## low-cristobalite SiO2(101) carrying 4.9 single silanol (≡Si–OH) sites per nm², etch step (*O)3Si(SH) + HCl(g) → (*O)2SiCl(SH) + *OH (HCl breaking the Si-O back bond), 1.63 nm² surface cell
r2SCAN+rVV10 results
calculated gap of the thin slab with its surface states (before the step): 5.68 eV
calculated gap of the thin slab with its surface states (at the transition state): 5.01 eV
calculated gap of the thin slab with its surface states (with the products adsorbed): 5.20 eV

## Si(100)-2×1 with each dimer capped by one NH2 and one H and all NH2 aligned along one side of the row, etch step (*Si)2(*SiH)Si(NH2) + HBr(g) → (*Si)(*SiH)SiBr(NH2) + *SiH (HBr breaking the Si-Si back bond), 1.18 nm² surface cell
HSE06-D3(BJ)//r2SCAN+rVV10 results
remark: its k-points omit Γ, so the gap may be too wide
calculated gap of the thin slab with its surface states (before the step): 1.96 eV
highest occupied level of the slab (before the step, relative to vacuum): -4.82 eV
lowest unoccupied level of the slab (before the step, relative to vacuum): -2.86 eV

## Si3N4 (amorphous, surface F: 4.3 nm⁻², surface NH: 4.3 nm⁻²), etch step (*N)3SiF + HF(g) → (*N)2SiF2 + *NH (HF breaking the Si-N back bond), 1.16 nm² slab cell, reaction at the Si with starting bonds of 1.58 Å to F and 1.73, 1.77 and 1.80 Å to N, of which the 1.80 Å one is cleaved
r2SCAN+rVV10 results
remark: its edge-sharing tetrahedra may be unusually reactive; one patch of a glass that a learned potential made; one site of one small amorphous model; the surface is metastable, as it has a lower form
calculated gap of the thin slab with its surface states (with the products adsorbed): 4.18 eV